Crystal  Case  Functional  Remark  Thermochemical threshold Eth(0 K) [eV]
gas-phase dissociative electron attachment e⁻ + tBuOH → CH3C(CH2)(CH3)OH⁻ + H  parent molecule: tert-butanol  PBE0-D3(BJ)//ωB97X-D3(BJ)  not checked against measurements  3.70
the gas-phase dissociative electron attachment e⁻ + InH(OEt) → In(OEt) + H⁻  -  PBE0-D3(BJ)//ωB97X-D3(BJ)  not checked against measurements  0.30
gas-phase dissociative ionization e⁻ + Ga(C5Me5) → Ga⁺ + C5Me5 + 2 e⁻  -  PBE0-D3(BJ)//ωB97X-D3(BJ)  not checked against measurements  9.33
H atom elimination from CH2SH upon gas-phase electron capture to leave the HSCH⁻ anion  parent molecule: sulfanylmethyl radical  B2GP-PLYP-D3(BJ)//ωB97X-D3(BJ)  not checked against measurements  3.34
gas-phase ion-pair formation e⁻ + MoCl5(NHMe2) → MoCl5⁻ + HNMe2⁺ + e⁻  -  r²SCAN-D4//ωB97X-D3(BJ)  not checked against measurements  5.18
gas-phase ion-pair formation e⁻ + Zr(NHMe)4 → Zr(NHMe)3⁺ + NHMe⁻ + e⁻  -  ωB97M-V//ωB97X-D3(BJ)  not checked against measurements  8.90
reaction SiClBrI2(g) + e⁻ → SiClI2⁺(g) + Br⁻(g) + e⁻  -  B2GP-PLYP-D3(BJ)//ωB97X-D3(BJ)  not checked against measurements  7.75
gas-phase dissociative electron attachment e⁻ + InMe(OMe) → In(OMe)⁻ + CH3  -  PBE0-D3(BJ)//ωB97X-D3(BJ)  not checked against measurements  0.45
gas-phase ion-pair formation e⁻ + CF3CF=CH2 → CF3CFCH⁺ (rearranged) + H⁻ + e⁻  parent molecule: 2,3,3,3-tetrafluoropropene  r²SCAN-D4//ωB97X-D3(BJ)  not checked against measurements  11.76
dissociative electron attachment to gas-phase ZnCl2 yielding Cl⁻ and ZnCl  -  B2GP-PLYP-D3(BJ)//ωB97X-D3(BJ)  not checked against measurements  0.80
fragmentation of gaseous MgCl(OH) into MgCl and OH⁻ upon electron capture  -  B2GP-PLYP-D3(BJ)//ωB97X-D3(BJ)  not checked against measurements  2.84
dissociative electron attachment to gas-phase PbI2 yielding I⁻ and PbI  -  B2GP-PLYP-D3(BJ)//ωB97X-D3(BJ)  not checked against measurements  -0.53